Computed values

We ran SevenNet-l3i5 (machine-learned potential) on intermetallic MgZrNi2 (Amm2) and found that its bulk elastic modulus is 105 GPa.

When intermetallic NbAu2 (Immm) is calculated with PET-MAD-S 1.6 (machine-learned potential), the bulk elastic modulus is 178 GPa.

When zinc tin chloride (ZnSnCl6) (R-3) is calculated with SevenNet-l3i5 (machine-learned potential), the bulk elastic modulus is 29 GPa.

When Y2PdAl6 (P-3m1) is calculated with PET-MAD-S 1.6 (machine-learned potential), the bulk elastic modulus is 79 GPa.

We ran PBEsol on AcCuSeO6 (P312) and found that its bulk elastic modulus is 137 GPa.

We ran MACE-MPA-0 (machine-learned potential) on PtSO4 (I-4) and found that its bulk elastic modulus is 48 GPa.

When NiInBi (P63mc) is calculated with PET-OMat-S (machine-learned potential), the bulk elastic modulus is 62 GPa.

When Ir4Sb3AsTe4 (Cm) is calculated with PBEsol, the bulk elastic modulus is 134 GPa.

We ran PBEsol on intermetallic ZrAuZnSn (Pmmm) and found that its bulk elastic modulus is 121 GPa.

We ran PBEsol on MnNbPt2 (P4/mmm) and found that its bulk elastic modulus is 244 GPa.

We ran PBEsol on Ti3MoCN (Imm2) and found that its bulk elastic modulus is 198 GPa.

When barium cadmium fluoride (BaCdF4) (Cmc21) is calculated with PET-MAD-S 1.6 (machine-learned potential), the bulk elastic modulus is 41 GPa.

When RbHgBiBr6 (P312) is calculated with MACE-MPA-0 (machine-learned potential), the bulk elastic modulus is 9 GPa.

We ran SevenNet-l3i5 (machine-learned potential) on BaSr3S4 (P4/mmm) and found that its bulk elastic modulus is 45 GPa.

We ran PBEsol on intermetallic ScNi4Pb (Cmmm) and found that its bulk elastic modulus is 147 GPa.

We ran PBEsol on calcium aluminum telluride (CaAl2Te4) (Cccm) and found that its bulk elastic modulus is 30 GPa.

When TiMo2Pt2Al3 (P4mm) is calculated with PBEsol, the bulk elastic modulus is 185 GPa.

We ran HSE06 on barium vanadium oxide (Ba2VO4) (I4/mmm) and found that its bulk elastic modulus is 99 GPa.

When Pd3PtPb4 (Pm) is calculated with PBEsol, the bulk elastic modulus is 97 GPa.

We ran SevenNet-l3i5 (machine-learned potential) on Ta2NbCN2 (Ama2) and found that its bulk elastic modulus is 297 GPa.

We ran HSE12 on Mg2Zr2Li (I4/mmm) (remark: doubtful: it relaxed to a cell whose proportions differ from the given one's by over 8%) and found that its bulk elastic modulus is 59 GPa.

When MgZnGe2As4 (I-4) is calculated with PBEsol, the bulk elastic modulus is 62 GPa.

When Cd4S2SeTe (P3m1) is calculated with PBEsol, the bulk elastic modulus is 52 GPa.

When LaRh2Si2C (I4/mmm) is calculated with MACE-MPA-0 (machine-learned potential), the bulk elastic modulus is 151 GPa.